Simulation summary

Within PET-OMat-S (machine-learned potential), ordered Sr0.75Ca0.25AuP [C2/m] is found to have a cell volume per atom of 23.0 A^3/atom.